DFT results

C10H14MnO9 (P-1); r2SCAN+rVV10; net spin moment: 0.00 μ_B/atom